Computed values

NiAg2Cu3 (P2/m, monoclinic) by r2SCAN -> lowest optical phonon at the zone centre (negative if imaginary) 61.27 cm⁻¹
RhAl6Ge2 (P-62m, hexagonal) by OFR2 -> volume 16.3 Å³/atom